Calculated properties

Randomly located aluminum vacancy defects (V_Al) in Al3Zr (space group #139) (D0_23 structure, 2.9 defects per 100 lattice sites, i.e. 4% of the Al sublattice) was studied in GGA-PBEsol, where its minimum interatomic distance r_min for Zr-Zr pairs equals 3.90 angstrom, its closest Zr···Al contact equals 2.77 angstrom and its minimum interatomic distance r_min for Al-Al pairs equals 2.77 angstrom.